Computed values

1. Ir2In2Ga (Ibam): r2SCAN mean Ir Bader volume 21.2 Å³, mean In Bader volume 17.4 Å³, mean Ga Bader volume 13.2 Å³
2. orthorhombic Ga6VTi5 (#71): r2SCAN magnetic moment per atom 0.0 μB/atom